DFT results

## HfRuGa (P$\bar{6}$2m), (10$\bar{1}$0) face
DFT (r2SCAN) results
surface energy σ: 1.98 J/m^2

## Ni3Cu (Pm-3m), (221) surface
DFT (r2SCAN) results
surface energy σ: 2.23 J/m^2

## AgPS$_3$ (C2/m), (110) face
r2SCAN+rVV10 results
surface energy σ: 0.20 J/m^2

## hexagonal InGaO3 (P63/mmc), (10-11) surface
DFT (r2SCAN) results
surface energy σ: 1.42 J/m^2

## Sr$_2$AuTaO$_6$ (P2$_1$/m), (12$\bar{1}$) face
DFT (r2SCAN) results
surface energy σ: 1.07 J/m^2

## WNi$_2$ (Immm), (013) face, non-spin-polarized
DFT (r2SCAN) results
surface energy σ: 2.96 J/m^2

## Zintl phase NaTl, (331) face
DFT (r2SCAN) results
surface energy σ: 0.35 J/m^2

## Ag$_2$CdSiTeS$_3$ (Cm), (010) face
r2SCAN+rVV10 results
surface energy σ: 0.55 J/m^2

## Cs$_2$Ga$_6$Ge$_3$Te$_{14}$ (P$\bar{3}$m1), (10$\bar{1}$0) face
r2SCAN+rVV10 results
surface energy σ: 0.30 J/m^2

## GaAlN$_2$ (Pmc2$_1$), (110) face
DFT (r2SCAN) results
surface energy σ: 2.13 J/m^2

## HfZrTi2Sb2 (I4mm), (112) surface
DFT-PBEsol results
surface energy σ: 1.50 J/m^2

## AgIn2AsTe2 (Cc), (010) surface
r2SCAN+rVV10 results
surface energy σ: 0.36 J/m^2